DFT results

At the optB88-vdW//rev-vdW-DF2 level, the reaction PO* → O* + P* on Ni/Si-terminated NiSi(111) (remark: the same calculation in rev-vdW-DF2 missed its lab check; no saddle, as the path falls straight to the products) shows a proposed-path barrier height above the adsorbed initial state of 0.29 eV.
According to optB88-vdW//rev-vdW-DF2, the reaction Al(CH3CH(CH2)CH3)2(CH3)* → Al(CH3CH(CH2)CH3)2* + CH3* on Al-terminated Al3Ti(110) (remark: the same calculation in rev-vdW-DF2 missed its lab check; no saddle, as the path falls straight to the products; further bonds break past the saddle; the top lies below the separated reactants or products) has a proposed-path barrier height above the adsorbed initial state of -0.01 eV and an E_max of the proposed path vs. gas-phase reactant of -1.11 eV.
At the rev-vdW-DF2 level, MoO2(NH)Cl2* rearrangement to MoO2(HCl)NCl* over Mo/N-terminated β-Mo2N(001) (remark: this method missed its lab check; no saddle was found on the path; the top lies below the separated reactants or products) shows a proposed-path barrier height above the adsorbed initial state of 1.21 eV.
At the optB88-vdW//rev-vdW-DF2 level, the bond scission of adsorbed MoO2Br that gives MoOBr* and O* on molybdenum (321) (remark: the same calculation in rev-vdW-DF2 missed its lab check; no saddle was found on the path) shows a proposed-path barrier height above the adsorbed initial state of 0.55 eV.
At the optB88-vdW//rev-vdW-DF2 level, the reaction SiCH2CHCH2* → CH2CHCH2* + Si* on Si-terminated MnP-type RhSi(011) (axes b < a < c) (remark: the same calculation in rev-vdW-DF2 missed its lab check; no saddle was found on the path) shows a proposed-path barrier height above the adsorbed initial state of 0.24 eV.
According to rev-vdW-DF2, Ru(CO)4* → Ru(CO)3* + CO* on Ru/Si-terminated RuSi(110) with the CsCl structure (remark: this method missed its lab check; an earlier saddle may be higher; it probably has a faster way to split; no saddle was found on the path) has a proposed-path barrier height above the adsorbed initial state of 0.32 eV and an E_max of the proposed path vs. gas-phase reactant of -3.02 eV.
At the r2SCAN+rVV10//rev-vdW-DF2 level, the bond scission of adsorbed CF2O that gives CFO* and F* on rhodium (111) (remark: the same calculation in rev-vdW-DF2 missed its lab check; no saddle was found on the path; the slab's lower magnetic state isn't used) shows a proposed-path barrier height above the adsorbed initial state of 0.13 eV and an E_max of the proposed path vs. gas-phase reactant of -0.75 eV.
At the rev-vdW-DF2 level, the reaction Al(acac)Cl* → AlCl* + acac* on Al/Rh-terminated RhAl(110) (acac: acetylacetonate) (remark: this method missed its lab check; no saddle was found on the path) shows a proposed-path barrier height above the adsorbed initial state of 1.09 eV.
At the optB88-vdW//rev-vdW-DF2 level, the reaction SiH2F2* → SiHF2* + H* on Si-terminated Mo3Si(110) (remark: the same calculation in rev-vdW-DF2 missed its lab check; no saddle was found on the path; the top lies below the separated reactants or products) shows a proposed-path barrier height above the adsorbed initial state of 0.22 eV and an E_max of the proposed path vs. gas-phase reactant of -1.12 eV.
At the optB88-vdW//rev-vdW-DF2 level, the elementary step *Al(CH3CH(CH2)CH3)(CH3) → *Al(CH3CH(CH2)CH3) + *CH3 on Al3Ta(110) (Al termination) (remark: the same calculation in rev-vdW-DF2 missed its lab check; no saddle, as the path falls straight to the products; the top lies below the separated reactants or products) shows a proposed-path barrier height above the adsorbed initial state of 0.13 eV.
According to RPBE//rev-vdW-DF2, the reaction Ti(cyclo[CCHCHCHCHCH])* → Ti* + cyclo[CCHCHCHCHCH]* on Al-terminated γ-TiAl(110) (remark: may include the slab's own magnetism; no saddle was found on the path; the top lies below the separated reactants or products) has a proposed-path barrier height above the adsorbed initial state of 1.20 eV.
According to optB88-vdW//rev-vdW-DF2, the reaction IrCp(CO)* → Ir(CO)* + (Cp)* on Ir(211) (remark: the same calculation in rev-vdW-DF2 missed its lab check; no saddle, as the path falls straight to the products) has a proposed-path barrier height above the adsorbed initial state of 0.36 eV.
At the rev-vdW-DF2 level, the ligand dissociation step Ni(cyclo[CCHCHCHCH])(ad) → cyclo[CCHCHCHCH](ad) + Ni(ad) on the Si-terminated (111) facet of NiSi2 (remark: this method missed its lab check; no saddle was found on the path) shows a proposed-path barrier height above the adsorbed initial state of 0.64 eV.
At the RPBE//rev-vdW-DF2 level, the reaction Co(CH3C(O)CHC(CH2)O)(acac)2* → Co(acac)2* + CH3C(O)CHC(CH2)O* on Si-terminated CoSi2(111) (acac: acetylacetonate) (remark: no saddle, as the path falls straight to the products; the top lies below the separated reactants or products) shows a proposed-path barrier height above the adsorbed initial state of -0.79 eV.
At the RPBE//rev-vdW-DF2 level, the reaction Al(Me-amd)(CH3)* → Al(CH3)* + Me-amd* on Ru(10-15) (Me-amd: N,N'-dimethylacetamidinate) (remark: no saddle, as the path falls straight to the products; the top lies below the separated reactants or products) shows a proposed-path barrier height above the adsorbed initial state of -0.05 eV.
According to rev-vdW-DF2, the reaction SiH2N(C(CH3)(NCH3))(CH3)* → SiHN(C(CH3)(NCH3))(CH3)* + H* on Sc/Si-terminated ScSi(010) (axes c < a < b) (remark: this method missed its lab check; the program warned about an electronic state; no saddle, as the path falls straight to the products) has a proposed-path barrier height above the adsorbed initial state of 0.44 eV.
According to optB88-vdW//rev-vdW-DF2, the decomposition of adsorbed Co(cyclo[CCHCHCHCH])(CO)2 to adsorbed Co(CO)2 and adsorbed cyclo[CCHCHCHCH] on the Al/Co termination of CoAl(110) (remark: the same calculation in rev-vdW-DF2 missed its lab check; no saddle, and the path may rise further) has a proposed-path barrier height above the adsorbed initial state of 1.32 eV.
At the optB88-vdW//rev-vdW-DF2 level, Al(C2H5)2I(ads) → Al(C2H5)2(ads) + I(ads) on Al3Sc(111) with mixed Al/Sc termination (remark: the same calculation in rev-vdW-DF2 missed its lab check; an adsorbate has partly split; no saddle, as the path falls straight to the products) shows a proposed-path barrier height above the adsorbed initial state of 0.05 eV.
According to rev-vdW-DF2, the reaction RuO4* → RuO3* + O* on Al-terminated RuAl(100) precovered with 2.8 CH3CH(CH2)CH3 per nm² (periodic surface cell of 1.07 square nanometres) (remark: this method missed its lab check on clean surfaces' barriers; the surface itself rearranges; the layer rearranges into a higher form than its reference, and a lower one may exist; the barrier may be too high, as the path starts above the reactants' lowest state; no saddle, and the path may rise further) has a proposed-path barrier height above the adsorbed initial state of 0.69 eV.
According to RPBE//rev-vdW-DF2, the reaction Zn(N(CH3)2)(C2H5)* → Zn(C2H5)* + N(CH3)2* on W(110) (remark: no saddle, as the path falls straight to the products; the top lies below the separated reactants or products) has a proposed-path barrier height above the adsorbed initial state of -0.17 eV and an E_max of the proposed path vs. gas-phase reactant of -1.58 eV.
According to optB88-vdW//rev-vdW-DF2, surface decomposition of SiHI2* to SiHI* + I* on the Si termination of TaSi2(10-12) (remark: the same calculation in rev-vdW-DF2 missed its lab check; no saddle, as the path falls straight to the products) has a proposed-path barrier height above the adsorbed initial state of 0.15 eV.
According to r2SCAN+rVV10//rev-vdW-DF2, *W(CH3)4 → *W(CH3)3 + *CH3 on the Si-terminated (112) facet of tetragonal-phase WSi2 (remark: the same calculation in rev-vdW-DF2 missed its lab check; no saddle, as the path falls straight to the products) has a proposed-path barrier height above the adsorbed initial state of 0.09 eV.
According to RPBE//rev-vdW-DF2, IrH(PF3)4(ads) → Ir(PF3)4(ads) + H(ads) on IrAl(110) with mixed Al/Ir termination (remark: no saddle, as the path falls straight to the products; further bonds break past the saddle; the reactant is unbound in this method, so this means little) has a proposed-path barrier height above the adsorbed initial state of 0.83 eV.
According to optB88-vdW//rev-vdW-DF2, Si3H8(ads) → SiH3SiH2SiH2(ads) + H(ads) on CoSi(100) with mixed Co/Si termination (remark: the same calculation in rev-vdW-DF2 missed its lab check; an adsorbate has partly split; it probably has a faster way to split; no saddle was found on the path) has a proposed-path barrier height above the adsorbed initial state of 0.22 eV.
At the optB88-vdW//rev-vdW-DF2 level, the reaction SiHF3* → SiF3* + H* on Si/Ti-terminated C54-TiSi2(131) (axes a < b < c) (remark: the same calculation in rev-vdW-DF2 missed its lab check; no saddle, as the path falls straight to the products) shows a proposed-path barrier height above the adsorbed initial state of 0.17 eV and an E_max of the proposed path vs. gas-phase reactant of -1.15 eV.
At the rev-vdW-DF2 level, the reaction Ta(N(CH3)2)4(NH)* → Ta(N(CH3)2)3(NH)* + N(CH3)2* on N-terminated ε-TaN(10-11) (remark: this method missed its lab check; no saddle, as the path falls straight to the products) shows a proposed-path barrier height above the adsorbed initial state of 0.32 eV.
According to rev-vdW-DF2, SiClI2* ⟶ SiClI* + I* at the Ni-terminated (100) facet of δ-phase Ni2Si (lattice constants b < a < c) (remark: this method missed its lab check; a bond is so stretched that an adsorbate may be little more than its pieces; the path may not begin at the reactant's pose; no saddle was found on the path) has a proposed-path barrier height above the adsorbed initial state of 0.07 eV.
According to optB88-vdW//rev-vdW-DF2, the reaction Al(CH3CH(CH2)CH3)2F* → Al(CH3CH(CH2)CH3)2* + F* on Al/Ni-terminated NiAl(110) (remark: the same calculation in rev-vdW-DF2 missed its lab check; no saddle was found on the path; the top lies below the separated reactants or products) has a proposed-path barrier height above the adsorbed initial state of 0.59 eV and an E_max of the proposed path vs. gas-phase reactant of -1.29 eV.
At the optB88-vdW//rev-vdW-DF2 level, the elementary step SiCl2CH3* + * → SiClCH3* + Cl* on tetragonal MoSi2(112) with Si termination (remark: the same calculation in rev-vdW-DF2 missed its lab check; no saddle, as the path falls straight to the products) shows a proposed-path barrier height above the adsorbed initial state of 0.48 eV.
At the RPBE//rev-vdW-DF2 level, the reaction SiFI3* → SiFI2* + I* on Si-terminated IrSi(011) (axes b < a < c) (remark: no saddle, as the path falls straight to the products; the reactant is unbound in this method, so this means little; the top lies below the separated reactants or products) shows a proposed-path barrier height above the adsorbed initial state of -0.02 eV.
At the optB88-vdW//rev-vdW-DF2 level, the reaction Ti(NH2)I3* → Ti(NH2)I2* + I* on N/Ti-terminated TiN(100) (remark: the same calculation in rev-vdW-DF2 missed its lab check; no saddle was found on the path) shows a proposed-path barrier height above the adsorbed initial state of 0.65 eV.